Simulation summary

According to r2SCAN, the neutral Y vacancy in NiRh₂YSi₂ (space group No. 74) (36-atom host supercell) has a mean outward relaxation of the nearest neighbours around the defect of -0.010 Å and a maximum host-atom displacement of 0.223 Å.

According to r2SCAN, the (11-20) surface of MnRhAs (space group P63mc) (4.0 Å film) has a magnetic moment per atom of 1.5 μB per atom.

According to r2SCAN, La4Zn4AlIn3 (space group Pm) has a K_0 of 55 GPa.

According to PBEsol, a (10-10) film of MgLaCu2 (about 8 Å thick, with Ag for the outermost Cu) has a near-Fermi-level density of states (DOS, window half-width ≈ 0.2 eV) of 0.730 states/eV per atom.

At the r2SCAN level, SrRhO6I (space group P312) shows a reciprocal of the direction-averaged inverse hole effective mass of 3.545 mₑ.

According to PBEsol, MnFeVGeN (space group No. 69) (remark: doubtful) has a mean interatomic distance between vanadium and its 2 nearest neighbouring atoms of 1.959 Å.

At the r²SCAN+D3(BJ)-ATM level, NbGaO₄(010) (space group No. 13) (t_film = 11.1 Å) shows an EA of 4.5 eV.

At the HSEsol level, a Li dopant on a Ti site in IrTiSi (space group No. 62) (1 out of 8) shows a near-Fermi-level density of states (DOS, window half-width ≈ 0.4 eV) of 0.425 states/eV per atom.

According to r2SCAN, ZrNb3C2N2 (space group P4/mmm) has a unit cell dimension a of 3.170 Å and a lattice parameter c of 9.035 Å.

At the HISS level, Ni₄TaZrSi₄ (space group No. 65) shows a calculated bandgap energy of 0.0 eV.

According to r²SCAN+rVV10, Bi₂MnMgS₄Cl₂(010) (space group No. 12) (t_film = 3.8 Å) (remark: not the ground state; doubtful: it includes the strain energy of another functional's geometry) has a surface energy per unit area of 0.4 J m-2.

At the HSE06 level, a Si dopant on a C site (site 2 of 2) in barytocalcite CaBaC₂O₆ (1 out of 8) shows a calculated max. energy gap near E_F of 6.485 eV and a calculated HOMO-LUMO energy gap ΔE_HL of 6.485 eV.

According to r²SCAN+rVV10, Ag substituting for Ir (next to 2 Fe, 8 Ir and 2 Pt) in FeIr6Pt (space group P4/mmm) (1 in 24) (remark: doubtful: it includes the strain energy of another functional's geometry) has a substitutional energy of 1.0 eV.

According to HSE06, a Zn dopant on a Co site in CoNbB₂ (space group No. 62) (1 out of 8) has a substitutional energy of 1.0 eV.

According to HSE12s, a Bi dopant on a Cu site (4-fold site) in α-V₂Cu₃O₈ (1 out of 6) has a calculated HOMO-LUMO energy gap ΔE_HL of 0.000 eV, a net μ_spin per cell of 4 Bohr magnetons and a largest atomic spin magnetic moment of 0.817 Bohr magnetons.

According to rVV10, CoCr₃Te₄Br₄ (space group No. 1) (remark: doubtful) has a conduction-band effective mass of 0.67 mₑ.

According to HSE06, Sc₅P₄O (space group No. 79) has a near-Fermi-level density of states (DOS, window half-width ≈ 0.4 eV) of 0.166 states/eV per atom.

According to HISS, Rh₂Sc₇Se₂ (space group No. 44) has a near-Fermi-level density of states (DOS, window half-width ≈ 0.4 eV) of 0.422 states/eV per atom.

At the r2SCAN level, As substituting for Sb (next to 3 Ca, 1 Hf and 2 Zr) in Ca2HfZrSb4 (space group P2/m) (1 in 16) shows a near-Fermi-level density of states (DOS, window half-width ≈ 0.4 eV) of 0.208 states/eV per atom.

According to HSE06, HfMgAs₂(101̄0) (space group No. 166) (t_film = 5.5 Å) (remark: doubtful: the k-mesh, or the interpolation on it, may be too coarse) has an EA of 3.8 eV.

According to r2SCAN, Zn₂Cd₂MgSe₅(112̄0) (space group No. 160) (t_film = 6.2 Å) has an E_vac − E_VBM of 6.0 eV.

According to r²SCAN+rVV10, a K dopant on a Zr site in 1T-ZrTe₂ (1 out of 9) has a substitutional energy of 3.4 eV.

At the HSE06 level, Zn₂HgS₃(112̄0) (space group No. 156) (t_film = 3.9 Å) shows a mean nearest-neighbour (NN) spacing of 2.297 Å, a separation of the film's two opposite outermost atomic planes of 2.589 Å and a minimum nearest-neighbour distance of 2.257 Å.

At the r2SCAN level, the neutral Ga vacancy in Al₂GaInP₄ (space group No. 160) (32-atom host supercell) (remark: doubtful: the moment doesn't fit the electron count, so bands are partly filled on this k-mesh) shows a net μ_spin per cell of 1.224 Bohr magnetons and a largest atomic spin magnetic moment of 0.290 Bohr magnetons.